Simulation summary

We ran GGA-PBEsol on Pb$_{8}$Se$_{3}$S$_{3}$Te$_{2}$ in No. 22 (remark: doubtful: the cell and its end members may not have kept one structure) and found that its enthalpy of mixing ΔH$_{mix}$ from the Fmmm end members Pb$_{4}$Se$_{3}$Te and Pb$_{4}$S$_{3}$Te is 12.66 meV atom⁻¹.
When Pb$_{8}$SeS$_{5}$Te$_{2}$ in No. 42 is calculated with vdW-DF-cx (remark: doubtful: it includes the strain energy of another functional's geometry), the enthalpy of mixing ΔH$_{mix}$ from the Fmmm end members Pb$_{4}$Se$_{3}$Te and Pb$_{4}$S$_{3}$Te is 14.68 meV atom⁻¹.